r2SCAN with HSE06 band edges predicts that an oxygen substitutional on phosphorus in Cu4SiP8 (space group I4_1/a, No. 88) (site 16f at 0.09 0.14 0.37) has an ε(+1/-1) − E_v of 1.00 eV and an E_c − ε(+1/-1) of 0.93 eV.

DD-RSH-CAM predicts that F on Te's site in Sn2TeS3 (space group C2/m) (remark: further charges may be stable) has an ε(+1/0) − E_v of 1.20 eV and an E_c − ε(+1/0) of 0.03 eV.

DFT-HSE06 gives antisite nitrogen on the aluminum sublattice in ordered Ga0.125Al0.875N (space group Cm, No. 8) (site 4b at 0.25 0.25 0.5) an ε(-1/-2) − E_v of 3.87 eV, an E_c − ε(-1/-2) of 1.36 eV, an ε(-2/-3) − E_v of 4.00 eV, an E_c − ε(-2/-3) of 1.23 eV, an ε(-3/-4) − E_v of 5.16 eV and an E_c − ε(-3/-4) of 0.07 eV.

DD-RSH-CAM predicts that a copper interstitial defect in β-diboron trioxide (remark: further charges may be stable) has an ε(+2/+1) − E_v of 4.53 eV, an E_c − ε(+2/+1) of 8.44 eV, an ε(+1/-1) − E_v of 8.57 eV and an E_c − ε(+1/-1) of 4.39 eV.

DFT-HSE06 predicts that antisite phosphorus on the aluminum sublattice in ordered In0.75Al0.25P (space group P-43m, No. 215) has an ε(+2/+1) − E_v of 1.19 eV, an E_c − ε(+2/+1) of 0.81 eV, an ε(+1/0) − E_v of 1.24 eV and an E_c − ε(+1/0) of 0.77 eV.

DD-RSH-CAM predicts that P on Si's site in Sr3Ta6Si4O26 (space group P-62m) (remark: further charges may be stable) has an ε(+1/-1) − E_v of 6.11 eV and an E_c − ε(+1/-1) of 0.26 eV.

DFT-HSE06 predicts that the zinc vacancy in zinc telluride (ZnTe) (space group P6_3mc, No. 186) (site 2b at 1/3 2/3 0.12) has an ε(-1/-2) − E_v of 0.64 eV and an E_c − ε(-1/-2) of 1.69 eV.

DFT-HSE06 gives an yttrium substitutional on aluminum next to a calcium substitutional on aluminum in wurtzite aluminium nitride (space group P6_3mc, No. 186) an ε(+1/0) − E_v of 0.54 eV, an E_c − ε(+1/0) of 5.06 eV, an ε(0/-1) − E_v of 1.08 eV and an E_c − ε(0/-1) of 4.52 eV.

r2SCAN with HSE06 band edges gives Ga on Ta's site in B-Ta2O5 (space group C2/c) (remark: further charges may be stable) an ε(0/-1) − E_v of 0.85 eV, an E_c − ε(0/-1) of 3.84 eV, an ε(-1/-2) − E_v of 1.23 eV and an E_c − ε(-1/-2) of 3.46 eV.

r2SCAN with HSE06 band edges predicts that antisite oxygen on the bismuth sublattice in Y3BiO3 (space group C2/m, No. 12) has an ε(+1/0) − E_v of 0.15 eV, an E_c − ε(+1/0) of 0.56 eV, an ε(0/-1) − E_v of 0.41 eV and an E_c − ε(0/-1) of 0.30 eV.

DD-RSH-CAM predicts that antisite tin on the zinc sublattice in BaZn3Sn4O12 (space group Im-3, No. 204) (remark: further charges may be stable) has an ε(+2/+1) − E_v of 4.08 eV, an E_c − ε(+2/+1) of 0.03 eV, an ε(+1/0) − E_v of 4.11 eV and an E_c − ε(+1/0) of 0.00 eV.

PBE0 predicts that a titanium substitutional on gallium next to a hafnium substitutional on gallium in β-gallium sesquioxide has an ε(+2/+1) − E_v of 3.52 eV.

r2SCAN+rVV10 with HSE06 band edges predicts that the selenium vacancy in Mg2CdSe3 (space group Cc, No. 9) (site 4a at 0.37 0.09 0.12) has an ε(+2/0) − E_v of 1.40 eV and an E_c − ε(+2/0) of 1.49 eV.

DFT-r2SCAN predicts that a barium substitutional on zirconium in monoclinic zirconium(IV) oxide (remark: the host may rearrange around Ba_Zr(+2); the host may rearrange around Ba_Zr(+1); a lower state of Ba_Zr(+1) may be missing; a lower state of Ba_Zr(+2) may be missing) has an ε(+2/+1) − E_v of -0.51 eV.

r2SCAN with HSE06 band edges predicts that Se on Zn's site in Zn2SeS (space group R3m) (site 3a at 0 0 0) (remark: further charges may be stable) has an ε(+2/+1) − E_v of 0.29 eV, an E_c − ε(+2/+1) of 2.32 eV, an ε(+1/0) − E_v of 0.67 eV, an E_c − ε(+1/0) of 1.95 eV, an ε(0/-2) − E_v of 1.83 eV and an E_c − ε(0/-2) of 0.78 eV.

DFT-HSE06 gives a carbon substitutional on nitrogen in ordered Ga0.25Al0.75N (space group P-43m, No. 215) an ε(+1/0) − E_v of 0.74 eV, an E_c − ε(+1/0) of 3.89 eV, an ε(0/-1) − E_v of 1.64 eV and an E_c − ε(0/-1) of 2.99 eV.

r2SCAN with HSE06 band edges gives antisite zinc on the tellurium sublattice in Zn2MoO4(TeO3) (space group P2_1, No. 4) an ε(+3/+2) − E_v of 0.87 eV, an E_c − ε(+3/+2) of 3.93 eV, an ε(+2/+1) − E_v of 1.31 eV, an E_c − ε(+2/+1) of 3.49 eV, an ε(-1/-2) − E_v of 2.65 eV and an E_c − ε(-1/-2) of 2.15 eV.

DFT-HSE06 gives a nitrogen substitutional on oxygen in YAM (yttrium aluminium monoclinic) (site 4e at 0.11 0.74 0.54) (remark: further charges may be stable) an ε(0/-1) − E_v of 2.44 eV and an E_c − ε(0/-1) of 3.69 eV.

DFT-HSE06 predicts that a fluorine substitutional on selenium in chalcostibite-type copper antimony diselenide (site 4c at 0.38 0.25 0.6) has an ε(+1/-1) − E_v of 0.79 eV and an E_c − ε(+1/-1) of 0.42 eV.

DFT-HSE06 gives a fluorine substitutional on oxygen in aragonite-type praseodymium orthoborate (site 4c at 0.1 0.25 0.57) (remark: 4f levels left out) an ε(+1/-1) − E_v of 4.59 eV and an E_c − ε(+1/-1) of 1.75 eV.

DFT-HSE06 gives a hydrogen interstitial defect next to the oxygen vacancy in ordered Hf0.5Zr0.5O2 (space group Pc, No. 7) (an ordered alloy) an ε(-1/-2) − E_v of 5.18 eV, an E_c − ε(-1/-2) of 0.41 eV, an ε(-2/-3) − E_v of 5.38 eV and an E_c − ε(-2/-3) of 0.20 eV.

r2SCAN with HSE06 band edges gives Ni on Zn's site in KZn4P3 (space group R-3m) (site 6c at 0 0 0.2) an ε(0/-1) − E_v of 0.07 eV, an E_c − ε(0/-1) of 1.12 eV, an ε(-1/-2) − E_v of 0.83 eV and an E_c − ε(-1/-2) of 0.37 eV.

r2SCAN with HSE06 band edges gives an oxygen substitutional on nitrogen in YSi3N5 (space group P2_12_12_1, No. 19) (site 4a at 0.18 0.7 0.7) an ε(+1/-1) − E_v of 4.06 eV and an E_c − ε(+1/-1) of 1.08 eV.

r2SCAN with HSE06 band edges gives antisite tin on the strontium sublattice in distrontium stannate (Sr2SnO4) (space group Cmce, No. 64) (remark: further charges may be stable) an ε(+2/0) − E_v of 2.41 eV and an E_c − ε(+2/0) of 2.19 eV.